First-principles data

SiO₂(101) (α-cristobalite, 4.9 single silanols/nm²), reaction O-SiH2(NEt2)* + N2H4 → O-SiH2(NHNH2)* + HNEt2 (co-reactant's ligand exchange; following O-H* + SiH2(NEt2)2 → O-SiH2(NEt2)* + HNEt2; the grafted Si is bonded to one O of the surface), slab area 1.63 nm² per cell by transition-state theory on HSE06-D3(BJ)//r²SCAN+rVV10 (remark: r2SCAN+rVV10 missed its lab check on barriers; a higher saddle may lie on the way; the products lie above the transition state) → log10 of the number of barrier crossings per second per free site from the gas at 1 Torr and 100 °C -0.2, log10 of the number of barrier crossings per second per free site from the gas at 1 Torr and 200 °C -0.3, log10 of the number of barrier crossings per second per free site from the gas at 1 Torr and 300 °C -0.3, log10 of the number of barrier crossings per second per free site from the gas at 1 Torr and 400 °C -0.2, log10(k/s⁻¹) from the adsorbed state at 100 °C 0.8, log10(k/s⁻¹) from the adsorbed state at 200 °C 3.0